Calculated properties

Calculations on Co5Ni3 (Cmmm) with r2SCAN yield an a of 6.965 Å, a lattice parameter b of 7.089 Å and a lattice constant c of 3.450 Å. With r2SCAN, we obtain for MgCuAs (P3m1) an a of 4.142 Å and a lattice constant c of 7.446 Å. Calculations on KClF6 (R-3) with r2SCAN yield an a of 7.348 Å, a lattice constant c of 7.078 Å, a density of 2.838 g/cm3, a ⟨dNN⟩ of 1.930 Å and a mean bond length at the K site for 12-fold coordination of 2.864 Å. Calculations on SrI2 (R-3m) with HSE06+D3 yield an a of 4.801 Å and a lattice constant c of 42.66 Å. With r2SCAN, we obtain for Te substituting for Se in Sc5Se4S (I4/m) (1 in 12) an a of 8.634 Å, a lattice constant c of 5.433 Å, a doped-site bond distance d_avg, averaged over the 6 nearest neighbours of 2.890 Å and a volume change per atom of 1.708 %. With r2SCAN, we obtain for the In(Zn) defect in CaZn2Ga3 (P6/mmm) (1/12 substitution) an a of 5.626 Å, a lattice constant c of 4.166 Å, a doped-site bond distance d_avg, averaged over the 6 nearest neighbours of 2.770 Å and a volume change per atom of 2.368 %. With PBEsol, we obtain for the Si(Al) defect in Ti2Fe2RhPtAl2 (P-4m2) (1/8 substitution) an a of 4.184 Å, a lattice constant c of 5.986 Å, a doped-site bond distance d_avg, averaged over the 8 nearest neighbours of 2.539 Å and a volume change per atom of -0.265 %. Calculations on TiTaNb (I4mm) with r2SCAN yield an a of 3.312 Å, a lattice constant c of 9.690 Å, a density of 10.05 g/cm3, a ⟨dNN⟩ of 2.815 Å and a shortest nearest-neighbor distance of 2.796 Å. With r2SCAN, we obtain for LiYbS2 (R-3m) an a of 3.858 Å and a lattice constant c of 18.29 Å. Measurements on it find a = 3.842, c = 18.54 Å (α-NaFeO2 type, X-ray diffraction). With r2SCAN, we obtain for HfTaSi (I4/mmm) an a of 3.823 Å, a lattice constant c of 14.54 Å, a density of 12.11 g/cm3, a ⟨dNN⟩ of 2.726 Å and a shortest nearest-neighbor distance of 2.704 Å. With r2SCAN, we obtain for Ru substituting for Rh in RhIrAl4 (P4/mmm) (1 in 4) an a of 4.243 Å, a lattice constant c of 5.597 Å, a doped-site bond distance d_avg, averaged over the 10 nearest neighbours of 2.587 Å and a volume change per atom of 0.020 %. Calculations on Ti4V3C3N4 (R3m) with r2SCAN yield an a of 2.979 Å and a lattice constant c of 51.01 Å.